A (100)-oriented surface of Mg₂PtAg₃O₆ in C2/m, no. 12 (7.6 Å thin film) was studied in r²SCAN, where its density of states N(E) averaged over approximately E_F ± 0.2 eV equals 0.426 states/eV per atom.